DFT results

Compound & Symmetry & Case & Method & Mean distance to the nearest neighbour [Å] & Distance between the film's outermost nuclei [Å] & Shortest distance between two atoms [Å] \\
\hline
SrZnO2 & #62 & (010) face, 6.6 Å slab & HSE06 & 2.050 & 7.681 & 1.862 \\
Cs2TlCl5 & #107 & (100) face, 11.6 Å slab & HSE06 & 2.790 & 11.16 & 2.465 \\